r2SCAN meta-GGA predicts that F at the Σ3 (112)[1-10] symmetric tilt grain boundary in fcc Al (one solute atom per 0.78 nm²) (remark: this method missed its lab check) has an energy change on moving the solute from a substitutional site in bulk Al to the most stable segregation site of -0.53 eV.